Calculated properties

r²SCAN predicts that an In atom (bonded to 5 O; 3.87 Å from the defect) at interstitial H (charge +1; as a hydroxyl; nearest metals Zn at 2.4 Å, Ga at 2.5 Å, Zn at 2.7 Å, Zn at 3.3 Å and Zn at 3.3 Å) in amorphous InGaZnO4 with a low mass density of 4.75 g cm⁻³ (remark: such values missed their lab check, which had only other elements; a learned potential made the glass; includes a lasting rearrangement of the glass) has a ¹¹⁵In NMR quadrupolar coupling parameter C_Q of -201 MHz and an EFG asymmetry parameter η of 0.88. transition-state theory on ωB97M-V//r²SCAN+rVV10 gives methanethiol adsorbed on methylated amorphous SiO2 with 2.8 Si-CH3/nm² and 1.4 OH/nm² (model of SiOCH) (1.45 nm² cell, gas at 10 Pa) (remark: not checked against measurements; one patch of a glass that a learned potential made; the slab may have a lower form) a base-10 logarithm of the equilibrium fractional coverage of the intact adsorbate at 250 °C, without reactions of -6.9. ωB97M-V//ωB97X-D3(BJ) predicts that gaseous SiEt(OMe) (name: ethyl(methoxo)silicon) has a contribution of silicon 3p atomic orbitals to the molecular orbital that loses an electron on vertical ionization of 40 %, a contribution of silicon 3s atomic orbitals to the molecular orbital that loses an electron on vertical ionization of 23 %, a contribution of carbon 2p atomic orbitals to the molecular orbital that loses an electron on vertical ionization of 19 %, a contribution of oxygen 2p atomic orbitals to the molecular orbital that loses an electron on vertical ionization of 8 % and a root-mean-square (RMS) radius of the orbital from which the electron is removed in vertical ionization of 1.8 Å. PBEsol ΔSCF on HSE06 geometries predicts that a Si atom (bonded to 2 O at 1.64 to 1.65 Å and 2 Si at 2.39 to 2.41 Å; 1.6 Å from the defect's centre; 1.4 Å into the Si from the interface) at a regular Si-Si bond with added H (charge -1; 1.6 Å into the Si from the interface) in a stack of SiO2 film on the Si(001) substrate in model 2 (remark: atoms' shifts narrowly missed their lab check; one small model of the interface; the frozen core made Si's shifts 12% too large in test molecules) has a Si 2p chemical shift relative to the same atom in the absence of the defect of -0.91 eV, an initial-state term of ΔE_B(Si 2p) relative to the same atom in the defect-free model of -0.84 eV and a screening part of the defect-induced Si 2p core-level shift (same atom, with vs. without the defect) of -0.07 eV. RPBE-D3//r²SCAN+rVV10 gives NH2 on an unpassivated Ge(100) wafer surface, p(2×2) with buckled dimers (coverage 0.78 per nm², intact) (remark: the same calculation in r2SCAN+rVV10 missed its lab check) a binding energy to the surface (negative if bound) of -2.42 eV. BEEF-vdW on rev-vdW-DF2 geometries predicts that an ordered monolayer of the alcohol C18H38O (R-OH → RO* + ½ H2, R = octadecyl) on pristine Ru(0001) (3.97 molecules per nm², 1 per cell) (remark: not checked against measurements) has an energy change per molecule on reaction of the gas with the uncoated surface (negative if energy is released) of -1.71 eV and a Φ_bare of 5.23 eV. CCSD(T)//ωB97X-D3(BJ) predicts that CBr → C + Br (gas phase) (remark: not checked against measurements) has a BDE at 0 K of 3.32 eV. HSE06-D3(BJ)//r²SCAN+rVV10 predicts that the reaction Hf* + NH3(g) → Hf(NH3)* at a top Hf atom (originally bonded to 5 F and 1 O) on non-crystalline HfO2 with 6.7 F atoms per square nanometre (1.19 nm² cell) (remark: not checked against measurements; a state may be metastable; one patch of a glass that a learned potential made; the surface is metastable, as it has a lower form) has a reaction energy of the ligand's uptake of -1.43 eV. r²SCAN+rVV10 gives HfO2 (polar orthorhombic, Pca2_1) co-doped with La on 6.25% and Si on 3.12% of cation sites, with charge-compensating vacancies on 1.56% of the O sublattice (stress-free, one quasi-random Hf29La2SiO63 cell) (remark: a more distorted form of the stress-free polar phase is lower) a density of 9.932 g cm⁻³ and an effective polar phonon frequency of 293 cm^-1. rev-vdW-DF2 predicts that surface-bound SiHBr2 on silicon-terminated tetragonal MoSi2(112) has a shortest Si(adsorbate)–Si(surface) bond length of 2.34 Å, an adsorbate Br–Si bond length of 2.25 Å and an adsorbate Si–H bond length of 1.49 Å. r²SCAN+rVV10 predicts that a surface Mo atom (bonded to 10 Mo, and to O of the adsorbate; 0.1 Å above the adsorbate-free surface's top heavy atom; one of 6 alike) beside reacted H2O2 (split into 2 × OH (on Mo)) on bare Mo(110) (coverage 0.89 per nm²) (remark: other products may be lower) has a shortest Mo–Mo bond length of 2.59 Å, a longest Mo-Mo bond distance of 3.17 Å and a surface–adsorbate Mo–O bond length of 2.23 Å. r²SCAN+rVV10 gives t-phase Hf0.25Zr0.75O2 (space group P42/nmc) with 3.12 cation% Ge (stress-free, one quasi-random Zr24Hf7GeO64 cell) an effective coordination number around Ge of 4.0, an average length of bonds to Ge of 1.793 Å, an effective coordination number around Zr of 6.6, an average length of bonds to Zr of 2.149 Å, an effective coordination number around Hf of 6.7 and an average length of bonds to Hf of 2.144 Å. optB88-vdW//rev-vdW-DF2 gives splitting of chemisorbed CH3CH into adsorbed CH3C and a hydrogen adatom on Si-terminated NiSi2(111) (remark: the same calculation in rev-vdW-DF2 missed its lab check) a transition-state energy relative to the adsorbed reactant of 1.56 eV. r²SCAN gives TiSi2 [Fddd] (C54 structure, axes b < a < c, in biaxial tension in (001), equal strains in the plane, free along its normal) a dilatation (V − V_0)/V_0 at ε_biaxial = 12% of 21.5 %, a dilatation (V − V_0)/V_0 at ε_biaxial = 14% of 25.2 %, a dilatation (V − V_0)/V_0 at ε_biaxial = 16% of 28.9 %, a dilatation (V − V_0)/V_0 at ε_biaxial = 18% of 32.5 %, a dilatation (V − V_0)/V_0 at ε_biaxial = 20% of 36.0 % and a dilatation (V − V_0)/V_0 at ε_biaxial = 22% of 39.7 %. r²SCAN on r²SCAN+rVV10 geometries gives a Cl atom (bonded to Al) of intact adsorbed AlCl3 on bare (010) surface of NiSi (space group Pnma, b < a and b < c) (coverage 0.89 per nm²) (remark: the thin slab distorts; the surface is metastable, as it has a lower form) an initial-state Bader charge of Cl (no core hole) of -0.80 e. r²SCAN predicts that Zn incorporated on the Y sublattice in yttrium aluminum nitride YAl3N4 [Cm] (an ordered alloy) has a QTAIM charge of the Zn atom with the defect in the +1 charge state of 0.98 e, a QTAIM charge of the Zn atom with the defect in the 0 charge state of 1.07 e and a QTAIM charge of the Zn atom with the defect in the -1 charge state of 1.06 e. rev-vdW-DF2//r²SCAN+rVV10 gives MoCl5 adsorbed on a full inhibitor layer of butyl(dimethylamino)dimethylsilane (bound by SiMe2(nBu)(NMe2) + H* → SiC6H15* + C2H7N; 2.7 per nm²), less one molecule per cell, on a-Al2O3 with a surface OH coverage of 7.2 per nm² (1.11 nm² cell) (remark: not checked against measurements; one patch of a glass that a learned potential made; the reference layer relaxed to a lower form; the slab has a lower form) a molecular adsorption energy (negative if bound) of -0.98 eV. r²SCAN predicts that an O atom (bonded to 3 Ga; 3.10 Å from the defect) at an O vacancy holding one H (charge -1; as H on metal; the missing O was bonded to 1 In, 1 Ga and 1 Zn; nearest metals Ga at 1.7 Å, In at 2.1 Å, Zn at 2.5 Å, Ga at 2.9 Å and Ga at 3.1 Å) in amorphous InGaZnO_x (In/Ga/Zn molar ratio 1/2/1) (remark: such values missed their lab check; a learned potential made the glass; it may ionize in a larger cell; metals trap two of the electrons, and in HSE06 such forms are almost never as stable as charge +1) has a ¹⁷O quadrupole coupling constant (C_Q) of 4.47 MHz and an EFG asymmetry parameter η of 0.38. r²SCAN+rVV10 predicts that a 5-layer stack of WSe2 in AbA CaC BcB CbC BaB stacking (sites lettered from the bottom, anions in capitals) (remark: not checked against measurements) has an E_VBM(Γ) − E_vac (top side) of -5.088 eV, a contribution of layer 1 from the bottom to the valence band maximum of 13 %, a contribution of layer 2 from the bottom to the valence band maximum of 38 %, a contribution of layer 3 from the bottom to the valence band maximum of 31 %, a contribution of layer 4 from the bottom to the valence band maximum of 15 % and a contribution of layer 5 from the bottom to the valence band maximum of 3 %. harmonic transition-state theory on optB88-vdW//rev-vdW-DF2 predicts that the reaction C6H6* + O* → cyclo[CCHCHCHCHCH]* + OH* on Rh(111) (remark: the same calculation in rev-vdW-DF2 missed its lab check on barriers) has a log10 of the forward rate coefficient in s⁻¹ per surface site at 200 °C, for unit coverages of the reactants of -4.3, a log10 of the forward rate coefficient in s⁻¹ per surface site at 300 °C, for unit coverages of the reactants of -1.2, a log10 of the forward rate coefficient in s⁻¹ per surface site at 400 °C, for unit coverages of the reactants of 1.0 and a log10(k_rev/s⁻¹) at 300 °C, per site at unit coverages of 6.3. LDA gives Hf0.5Zr0.5O2 (Pca2₁) doped with Ce at 12.5% of the cation sublattice (stress-free, one quasi-random Hf14Zr14Ce4O64 cell) a ⟨ε^S⟩, static relative permittivity of 25.6, an ε_aa(0) at fixed strain, a being the long axis of 22.2, a constant-strain static dielectric constant, b-axis component of 27.1 and a κ along the polar axis c (static, fixed strain) of 27.4. r²SCAN with HSE06 band edges predicts that Au on Y's site in cubic Y2O3 [Ia-3] (on the 24d site with 6 O neighbours at a mean 2.28 Å, with the pure elements as reservoirs) (remark: not checked against measurements) has a formation energy (E_F = E_g/2) of 10.29 eV and an equilibrium charge state for a mid-gap Fermi level of -2 e. optB88-vdW//rev-vdW-DF2 gives CH3C(CH)O* → CH3C(C)O* + H* on Cu(111) (remark: not checked against measurements) a Δ_rE for separately adsorbed species of 0.87 eV. HSE predicts that an O vacancy in amorphous In-Ga-Zn oxide (In:Ga:Zn = 3:1:2) (168-atom sample no. 4, Fermi level at the conduction band minimum, against ½O2) (remark: a learned potential made the glass; not checked against measurements; corrected for the glass's own relaxation) has a formation energy of the energetically most favourable site, charge +2 of 1.25 eV and a formation energy of the energetically most favourable site, charge 0 of 1.81 eV. LAK on r²SCAN geometries predicts that an O atom (bonded to 3 In at 2.04 to 2.11 Å) in non-crystalline In2O3 (defect-free, quenched sample 2) (remark: such values missed their lab check; a learned potential made the glass; the sign means little, as η is near 1) has a ¹⁷O quadrupole coupling constant (C_Q) of -3.31 MHz. GGA-PBEsol gives oxygen at the coincidence-lattice interface of iridium (111) with the titanium-terminated (111) face of TiN (one solute atom per 1.02 nm², matched at 16:13 surface cells, rotated by 13.9°, TiN strained by 0.8% and 0.8%) (remark: the same calculation in r2SCAN missed its lab check; an idealized interface, with no sites tried inside the TiN; the conductor would break within itself first) a Rice-Wang strengthening energy per solute atom (positive = strengthening, negative = embrittling), solute remaining on the TiN surface of -4.28 eV. rev-vdW-DF2 gives Al(CH3CH(CH2)CH3)(CH3)/Al3Ta(110) (Al-terminated) a q_Bader(ads) of -0.34 e, a Δφ on adsorption at 1.4 nm² per adsorbate of -0.32 eV and an ω_max of the adsorbate (harmonic) of 3002 cm^-1. ωB97M-V//ωB97X-D3(BJ) predicts that e + TaCl4 → Cl + TaCl3+ + 2e (dissociative ionization, gas phase) (remark: not checked against measurements) has a thermodynamic energy threshold E_thr at 0 K of 11.96 eV. RPBE predicts that the Σ5 (210)[001] symmetric tilt grain boundary in bcc Nb (remark: the same calculation in r2SCAN missed its lab check) has a σ_GB (grain boundary energy) of 1.160 J/m². a collision-limit estimate on ωB97M-V//PBE0-D3(BJ) predicts that the gas-phase reaction RuO → Ru + O (remark: not checked against measurements; spin-orbit coupling is treated only roughly) has a log10(k∞,max/s⁻¹) at 200 °C of -33.7, a log10(k∞,max/s⁻¹) at 300 °C of -25.1 and a log10(k∞,max/s⁻¹) at 400 °C of -19.0. optB86b-vdW on r²SCAN geometries predicts that Ti migration by the vacancy mechanism in NiAl [Pm-3m] (on Al's site, paired with a vacancy of Al, rich limits set by the pure elements or spontaneous vacancies, ignoring other compounds) (remark: the same calculation in r2SCAN missed its lab check; an upper bound; diffusion in real samples may be far faster) has a Ni-rich activation energy for diffusion via equilibrium vacancies of 2.50 eV and an Al-rich activation energy for diffusion via equilibrium vacancies of 3.57 eV. r²SCAN gives In hopping between interstitial positions in anatase TiO2 [I4_1/amd] (path: the lowest for long-range travel, charge +3) (remark: not checked against measurements) an E_mig of 0.90 eV, a ΔV_m (> 0 if the migration barrier rises under compression) of -5.6 Å^3, a rate of change of the diffusion barrier with equibiaxial tensile strain in the (001) plane of 98 meV/%, a lower limit over orientations of the slope of hopping barrier versus tensile strain, uniaxial loading along [100] of -87 meV/% and an upper limit over orientations of the slope of hopping barrier versus tensile strain, uniaxial loading along [100] of 167 meV/%.